DFT results

Calculations on the aqueous cleavage of the Si-O bond of Si(OSiH3)2(CH3)-OSiH3 (a cluster model of a low-k organosilicate) by HO2⁻ (keeping its O-O bond) (3 further explicit waters, etchant at 1 mol/L, associative path) with PBE0-D3(BJ)/SMD//B3LYP-D4 (remark: this method missed its lab check) yield a Δ‡G at 25 °C (greatest increase from the reactants or any preceding local minimum) of 61.0 kJ mol⁻¹ and a decadic logarithm of the Eyring–Polanyi rate per bond in s⁻¹ at 25 °C with etchant at 1 mol dm⁻³ of 2.1.

Calculations on the aqueous cleavage of the Si-O bond of Si(SiH3)3-OH (a cluster model of silicon) by HF (3 further explicit waters, etchant at 1 mol/L, associative path) with DLPNO-CCSD(T)/CBS//B3LYP-D4 plus ωB97M-V/SMD solvation (remark: this method missed its lab check) yield a Δ‡G at 25 °C (greatest increase from the reactants or any preceding local minimum) of 85.8 kJ mol⁻¹ and a decadic logarithm of the Eyring–Polanyi rate per bond in s⁻¹ at 25 °C with etchant at 1 mol dm⁻³ of -2.2.

With PBE0-D3(BJ)/SMD//B3LYP-D4, we obtain for the breaking of the Si-N bond by OH⁻(aq) in SiN_x modeled as the cluster SiF3-N(SiH3)2 (plus 3 explicit H2O, etchant conc. 1 M, proceeding associatively) (remark: this method missed its lab check; ωB97M-V's Si-N barriers are far below those from measured etch rates) a Δ‡G at 25 °C (greatest increase from the reactants or any preceding local minimum) of 82.1 kJ mol⁻¹ and a decadic logarithm of the Eyring–Polanyi rate per bond in s⁻¹ at 25 °C with etchant at 1 mol dm⁻³ of -1.6.

Calculations on the aqueous cleavage of the Si-Si bond of SiH(OSiH3)2-SiH3 (a cluster model of silicon's native oxide) by F⁻ (plus 3 explicit H2O, etchant conc. 1 M, proceeding associatively) with LC-ωPBE-D3(BJ)/SMD//B3LYP-D4 (remark: this method missed its lab check; B3LYP-D4 and ωB97M-V disagree, so the saddle may be misplaced) yield a Δ‡G at 25 °C (greatest increase from the reactants or any preceding local minimum) of 75.6 kJ mol⁻¹ and a decadic logarithm of the Eyring–Polanyi rate per bond in s⁻¹ at 25 °C with etchant at 1 mol dm⁻³ of -0.5.

Calculations on the aqueous cleavage of the Si-O bond of Si(OH)3-OB(OH)3⁻ (a cluster model of borosilicate glass) by HF with H3O⁺ (3 more waters included explicitly, 1 mol dm⁻³ etchant with its components already associated, proceeds associatively, not by the lowest path found) with ωB97M-V/C-PCM//B3LYP-D4 (remark: this method missed its lab check) yield a Δ‡G at 25 °C (greatest increase from the reactants or any preceding local minimum) of 64.6 kJ mol⁻¹.

With ωB97M-V/SMD//B3LYP-D4, we obtain for aqueous Si-N bond scission in Si(NH2)(OH)2-N(SiH3)2 (a cluster representing silicon nitride) by HF in the presence of H3O⁺ (explicit solvation by 3 extra waters, 1 molar etchant in preassociated form, associative channel) (remark: this method missed its lab check; probably overstates the barrier, as another protonated group would leave first; ωB97M-V's Si-N barriers are far below those from measured etch rates) a Δ‡G at 25 °C (greatest increase from the reactants or any preceding local minimum) of 25.7 kJ mol⁻¹ and a log10 k (Eyring, per bond, k in s⁻¹, 25 °C, 1 M preassociated etchant) of 8.3.

Calculations on the Si–H cleavage reaction of Si(OH)2F-H with HF2⁻ in water (plus 3 explicit H2O, etchant conc. 1 M, proceeding associatively) with r²SCAN-D4/SMD//B3LYP-D4 (remark: this method missed its lab check) yield a Δ‡G at 25 °C (greatest increase from the reactants or any preceding local minimum) of 35.0 kJ mol⁻¹ and a decadic logarithm of the Eyring–Polanyi rate per bond in s⁻¹ at 25 °C with etchant at 1 mol dm⁻³ of 6.7.

With PBE0-D3(BJ)/SMD//B3LYP-D4, we obtain for Si-O bond breaking by OH⁻(aq) in SiO2 modeled as a Si(OH)3-OSiH3 cluster (plus 2 explicit H2O, etchant conc. 1 M, proceeding associatively) (remark: this method missed its lab check) a Δ‡G at 25 °C (greatest increase from the reactants or any preceding local minimum) of 56.4 kJ mol⁻¹ and a decadic logarithm of the Eyring–Polanyi rate per bond in s⁻¹ at 25 °C with etchant at 1 mol dm⁻³ of 2.9.

With ωB97M-V/C-PCM//B3LYP-D4, we obtain for the aqueous oxidation of the Ge-Si bond of GeH(SiH3)F-SiH3 (a cluster model of SiGe) by H2O2 (3 further explicit waters, etchant at 1 mol/L, multistep oxidation) (remark: this method missed its lab check; ωB97M-V's barriers for Ge and SiGe are far above those from measured etch rates) a Δ‡G at 25 °C (greatest increase from the reactants or any preceding local minimum) of 106.3 kJ mol⁻¹ and a decadic logarithm of the Eyring–Polanyi rate per bond in s⁻¹ at 25 °C with etchant at 1 mol dm⁻³ of -5.8.

Calculations on Si-N bond breaking by H3PO4(aq) in a cluster model of polysilazane or H-rich silicon nitride (SiH(NH2)2-NHSiH3) (plus 3 explicit H2O, etchant conc. 1 M, proceeding associatively) with r²SCAN-D4/SMD//B3LYP-D4 (remark: this method missed its lab check; probably overstates the barrier, as another protonated group would leave first; ωB97M-V's Si-N barriers are far below those from measured etch rates) yield a Δ‡G at 25 °C (greatest increase from the reactants or any preceding local minimum) of 22.5 kJ mol⁻¹ and a decadic logarithm of the Eyring–Polanyi rate per bond in s⁻¹ at 25 °C with etchant at 1 mol dm⁻³ of 8.9.

Calculations on the aqueous cleavage of the Hf-O bond of Hf(OH)3-OAl(OH)2(H2O) (a cluster model of doped or mixed HfO2) by water (3 further explicit waters, in pure water, hydrolysis) with r²SCAN-D4/SMD//B3LYP-D4 (remark: this method missed its lab check; the metal has fewer neighbors than in many solids, so may react far more easily than its film; the metal may hold too few waters; ωB97M-V's barriers on metals are below measured ones; forms with a further bridge, which can be much lower, were left out) yield a Δ‡G at 25 °C (greatest increase from the reactants or any preceding local minimum) of 54.0 kJ mol⁻¹ and a log10 of the Eyring rate constant per bond (s⁻¹) in pure water at 25 °C of 3.3.

Calculations on the aqueous cleavage of the Si-O bond of Si(OH)3-OSiH3 (a cluster model of SiO2) by acid hydrolysis with H3O⁺ (no further explicit waters, etchant at 1 mol/L, associative path) with LC-ωPBE-D3(BJ)/SMD//B3LYP-D4 (remark: this method missed its lab check; with so few waters the separated reactants lie too high, so the etchant seems too reactive) yield a Δ‡G at 25 °C (greatest increase from the reactants or any preceding local minimum) of 78.4 kJ mol⁻¹ and a decadic logarithm of the Eyring–Polanyi rate per bond in s⁻¹ at 25 °C with etchant at 1 mol dm⁻³ of -0.9.

With ωB97M-V/SMD//B3LYP-D4, we obtain for the aqueous cleavage of the Ge-H bond of GeH(GeH3)2-H (a cluster model of germanium) by HF with HCl (explicit solvation by 3 extra waters, 1 molar etchant in preassociated form, direct channel, not via an adduct) (remark: this method missed its lab check; ωB97M-V's barriers for Ge and SiGe are far above those from measured etch rates) a Δ‡G at 25 °C (greatest increase from the reactants or any preceding local minimum) of 120.6 kJ mol⁻¹ and a log10 k (Eyring, per bond, k in s⁻¹, 25 °C, 1 M preassociated etchant) of -8.3.

Calculations on Ge–Si bond breaking mediated by two HF in the SiGe model compound GeH2(SiH3)-SiH3 in water (explicit solvation by 3 extra waters, 1 molar etchant in preassociated form, direct channel, not via an adduct) with ωB97M-V/SMD//B3LYP-D4 (remark: this method missed its lab check; ωB97M-V's barriers for Ge and SiGe are far above those from measured etch rates) yield a Δ‡G at 25 °C (greatest increase from the reactants or any preceding local minimum) of 178.8 kJ mol⁻¹ and a log10 k (Eyring, per bond, k in s⁻¹, 25 °C, 1 M preassociated etchant) of -18.5.

With PBE0-D3(BJ)/SMD//B3LYP-D4, we obtain for the cleavage of the Si–C bond in Si(CH2SiH3)F2-CH2SiH3 (model cluster for SiC or SiCO) by aqueous HF2⁻ (plus 3 explicit H2O, etchant conc. 1 M, proceeding associatively) (remark: this method missed its lab check) a Δ‡G at 25 °C (greatest increase from the reactants or any preceding local minimum) of 145.2 kJ mol⁻¹ and a decadic logarithm of the Eyring–Polanyi rate per bond in s⁻¹ at 25 °C with etchant at 1 mol dm⁻³ of -12.6.

Calculations on In-O bond breaking by H2O in the water-solvated In(OH)2(H2O)-OIn(OH)2(H2O) cluster model of In2O3 (model with 3 extra explicit waters, bond hydrolysis in pure water) with ωB97M-V/C-PCM//B3LYP-D4 (remark: this method missed its lab check; the metal has fewer neighbors than in many solids, so may react far more easily than its film; the metal may hold too few waters; ωB97M-V's barriers on metals are below measured ones; forms with a further bridge, which can be much lower, were left out) yield a Δ‡G at 25 °C (greatest increase from the reactants or any preceding local minimum) of 46.9 kJ mol⁻¹ and a log10 of the Eyring rate constant per bond (s⁻¹) in pure water at 25 °C of 4.6.